DFT results

HISS gives the (11-20) surface of RbScTe2 (space group R-3m) (6.4 Å film) an IP of 4.60 eV.
PBEsol+D3(BJ) predicts that an isolated sheet of ISi₂Te₂ (space group P1̄) (4-layer-thick film) has an IP of 4.51 eV.
DFT-PBEsol predicts that the (010) surface of BeGeN₂ (space group Pna2₁) (film 11.8 angstroms in thickness) has an IP of 6.10 eV.
r²SCAN+D3(BJ)+SOC predicts that a sheet of RaGa2Br6 (space group R3) (4 layers) (remark: doubtful) has an IP of 6.99 eV.
DFT-PBEsol predicts that the (100) surface of ordered In₀.₈Al₀.₂P₀.₆Sb₀.₄ (space group I4̄m2) (film 8.6 angstroms in thickness) has an IP of 4.73 eV.
SG4 gives the (110) surface of ordered RbCl₀.₈I₀.₂ (space group I4/mmm) (film 10.1 angstroms in thickness) an IP of 5.40 eV.
DFT-HSE06 gives the (101̄0) surface of AgCl₃Mg (space group P3̄1m) (film 17.0 angstroms in thickness) an IP of 8.29 eV.
DFT-r2SCAN predicts that the (100) surface of CdSn₂Te₃ (space group I4/mmm) (film 8.8 angstroms in thickness) has an IP of 4.70 eV.
r²SCAN+D3(BJ)-ATM predicts that the (010) surface of ordered Sc₀.₄In₀.₂Al₀.₄N (space group Imm2) (film 6.6 angstroms in thickness) has an IP of 4.24 eV.
DFT-r2SCAN predicts that the (010) surface of KNa₂P (space group Pmmn) (film 6.4 angstroms in thickness) has an IP of 2.69 eV.
DFT-PBEsol gives the (010) surface of ordered In₀.₂₅Ga₀.₂₅Al₀.₅P₀.₅Sb₀.₅ (space group Cm) (film 8.3 angstroms in thickness) an IP of 4.74 eV.
DFT-PBEsol predicts that the (001) surface of Gd2S3-type O₃Y₂ (film 12.8 angstroms in thickness) has an IP of 4.04 eV.